Computed values

At the PBE0-D3(BJ)//ωB97X-D3(BJ) level, the gas-phase ligand exchange TiBr4 + Al(C2H5)3 → Ti(C2H5)Br3 + Al(C2H5)2Br (remark: not checked against measurements) shows an enthalpy of the singlet transition state for step 1 of 2 relative to the separated reactants at 298 K of -22.8 kJ mol⁻¹. According to ωB97M-V//ωB97X-D3(BJ), the gas-phase ligand exchange Ti(N(CH3)2)3Cp + AlH3 → TiH(N(CH3)2)2Cp + AlH2(N(CH3)2) (remark: not checked against measurements; the saddle lies below the separated products; part of the path wasn't followed, so the barrier may be higher) has a relative enthalpy ΔH of the singlet TS at 298 K (separated reactants as zero) of -98.9 kJ mol⁻¹. At the r²SCAN-D4//ωB97X-D3(BJ) level, the gas-phase addition MoO2Cl2 + HCHO → Mo(HCOO)(OH)Cl2 (remark: not checked against measurements) shows a relative enthalpy of the triplet transition state for step 2 of 2 at 298 K (separated reactants = 0) of 210.4 kJ mol⁻¹. At the r²SCAN-D4//ωB97X-D3(BJ) (ωB97X-V for some structures) level, the vapor-phase ligand metathesis of MoOCl$_{4}$ with AlH$_{3}$ giving MoH(O)Cl$_{3}$ and AlH$_{2}$Cl (remark: not checked against measurements) shows an enthalpy of the singlet transition state for step 2 of 2 relative to the separated reactants at 298 K of -88.9 kJ mol⁻¹.